crystal; case; theory; remark; result
Na-B co-doped wurtzite ZnO with 4.17% Na and 4.17% B on the cation sites; stress-free, one quasi-random Zn44Na2B2O48 cell, lowest unconstrained path found for polarization reversal in 48 formula units; HSE06 on r2SCAN+rVV10 geometries; -; calculated bandgap energy (at the transition state) 2.61 eV
AbBcBbA BcCaCcB-stacked bilayer MoSi2N4 with parallel layer orientation; at -4% biaxial strain, sites lettered from the bottom, anions in capitals; HSE06 on r2SCAN+rVV10 geometries; not checked against measurements; calculated bandgap energy 3.29 eV
non-polar orthorhombic (Pbcn) Hf0.5Zr0.5O2 with Ti on 12.5% of the cation sites; clamped to the polar phase's (111) plane at +2% biaxial strain, in its own lowest orientation, one quasi-random Hf14Zr14Ti4O64 cell; r²SCAN; not checked against measurements; calculated bandgap energy (counting any defect levels) 3.67 eV
magnesium and tungsten co-doped ZrO2, antipolar orthorhombic phase (Pbca), at 3.12% and 3.12% of cation sites, respectively; stress-free, one quasi-random Zr30MgWO64 cell; r²SCAN; not checked against measurements; calculated bandgap energy (counting any defect levels) 2.94 eV
P21/c ZrO2 with 12.5% of the cations replaced by Y, charge-balanced by O vacancies at 3.12% site concentration; clamped to the polar phase's (001) plane at -2% biaxial strain, in its own lowest orientation, one quasi-random Zr28Y4O62 cell; r2SCAN+rVV10; not checked against measurements; calculated bandgap energy (counting any defect levels) 4.04 eV
monoclinic (P21/c) Hf0.75Zr0.25O2 with Ga on 12.5% of the cation sites and compensating vacancies on 3.12% of the O sites; stress-free, one quasi-random Hf21Zr7Ga4O62 cell; GGA-PBEsol; not checked against measurements; calculated bandgap energy (counting any defect levels) 3.63 eV
perovskite (CaTiO3)_8 cell with 1 Ca missing and W occupying 1 of the Ti positions; lowest arrangement found, stress-free, space group P1; LDA; not checked against measurements; calculated bandgap energy 2.08 eV
a bilayer of WSSe (S-W-Se from the bottom) on WSSe (Se-W-S from the bottom) in AbA BcB stacking; at -4% biaxial strain, sites lettered from the bottom, anions in capitals; HSE06 on r2SCAN+rVV10 geometries; not checked against measurements; calculated bandgap energy 1.97 eV
perovskite CaTiO3 with 1 Ca replaced by Sr and 1 Ti by Hf in a supercell of 8 formula units; one quasi-random cell, stress-free, space group P1; HSE06 on r2SCAN+rVV10 geometries; not checked against measurements; calculated bandgap energy 4.00 eV
Ba-doped polar orthorhombic HfO2 (Pca2₁) with Ba on 6.25% of cation sites and charge-compensating vacancies on 3.12% of O sites; (111) film at +2% biaxial strain, one quasi-random Hf30Ba2O62 cell; LDA; not checked against measurements; calculated bandgap energy (counting any defect levels) 3.97 eV
tin-doped ZrO2, antipolar orthorhombic phase (Pbca), dopant concentration 6.25% of cation sites; clamped to the polar phase's (111) plane at -2% biaxial strain, in its own lowest orientation, one quasi-random Zr30Sn2O64 cell; r2SCAN+rVV10; not checked against measurements; calculated bandgap energy (counting any defect levels) 4.28 eV
centrosymmetric orthorhombic (Pbcn) Hf0.5Zr0.5O2 with Mg dopants on 3.12% and Ta dopants on 6.25% of the metal sites; stress-free, one quasi-random Zr15Hf14Ta2MgO64 cell; HSE06 on r2SCAN+rVV10 geometries; not checked against measurements; calculated bandgap energy (counting any defect levels) 5.80 eV
La- and P-codoped o-HfO2 (Pca2₁), La at 3.12% and P at 3.12% of the cation sublattice; stress-free, one quasi-random Hf30LaPO64 cell; HSE06; not checked against measurements; calculated bandgap energy (counting any defect levels) 5.86 eV
SnGeSeTe monolayer of the SnS structure type whose top side carries Ge and Te and whose bottom side carries Sn and Se; relaxed from a polar start; HSE06 on r2SCAN+rVV10 geometries; not checked against measurements; calculated bandgap energy 1.21 eV
non-polar orthorhombic (Pbcn) Hf0.5Zr0.5O2 with S on 6.25% of the anion sites; stress-free, one quasi-random Hf16Zr16O60S4 cell; GGA-PBEsol; not checked against measurements; calculated bandgap energy (counting any defect levels) 3.14 eV
Nd-doped polar orthorhombic ZrO2 (Pca2₁) with Nd on 6.25% of cation sites and charge-compensating vacancies on 1.56% of O sites; (001) film at 0% biaxial strain, one quasi-random Zr30Nd2O63 cell, uniform polarization reversal with the polar and spacer layers swapping roles; HSE06 on r2SCAN+rVV10 geometries; 4f levels left out; calculated bandgap energy (at the transition state) 5.05 eV
polar orthorhombic (Pca21) ZrO2 with Na on 6.25% of the cation sites and compensating vacancies on 4.69% of the O sites; stress-free, one quasi-random Zr30Na2O61 cell; HSE06; not checked against measurements; calculated bandgap energy (counting any defect levels) 5.22 eV
ZnO with 25% cation-site Ca doping in the layered-hexagonal (h-BN-type) phase, layers held planar; clamped to the wurtzite phase's (0001) plane at 0% biaxial strain, one quasi-random Zn36Ca12O48 cell; HSE06 on r2SCAN+rVV10 geometries; this method missed its lab check; calculated bandgap energy (counting any defect levels) 3.46 eV
Gd-doped polar orthorhombic Hf0.5Zr0.5O2 (Pca2₁) with Gd on 12.5% of cation sites and charge-compensating vacancies on 3.12% of O sites; clamped to the polar phase's (001) plane at +2% biaxial strain, in its own lowest orientation, one quasi-random Hf14Zr14Gd4O62 cell; r²SCAN; "not checked against measurements; 4f levels left out"; calculated bandgap energy (counting any defect levels) 4.21 eV
centrosymmetric orthorhombic (Pbcn) Hf0.5Zr0.5O2 with Zn dopants on 6.25% and W dopants on 6.25% of the metal sites; stress-free, one quasi-random Hf14Zr14Zn2W2O64 cell; r²SCAN; not checked against measurements; calculated bandgap energy (counting any defect levels) 3.00 eV
polar orthorhombic (Pca21) HfO2 with Y on 6.25% of the cation sites and compensating vacancies on 1.56% of the O sites; (001) film at +3% biaxial strain, one quasi-random Hf30Y2O63 cell, lowest unconstrained path found for polarization reversal in 32 formula units; HSE06 on r2SCAN+rVV10 geometries; -; calculated bandgap energy (at the transition state) 5.03 eV
perovskite BaZrO3:Mg,W (1 Mg_Zr + 1 W_Zr per 8 f.u.); lowest arrangement found, stress-free, space group C2/m; GGA-PBEsol; not checked against measurements; calculated bandgap energy 1.99 eV
polar orthorhombic (Pca21) Hf0.5Zr0.5O2 with Mg on 3.12% of the cation sites and compensating vacancies on 1.56% of the O sites; (001) film at +3% biaxial strain, one quasi-random Zr16Hf15MgO63 cell, lowest unconstrained path found for polarization reversal in 32 formula units; HSE06 on r2SCAN+rVV10 geometries; -; calculated bandgap energy (at the transition state) 5.20 eV
a (001) superlattice of perovskite CaTiO3 and CaZrO3; 1 and 1 cation planes in turn, stress-free, space group P21; DD-PBE0 on r2SCAN+rVV10 geometries; not checked against measurements; calculated bandgap energy 4.48 eV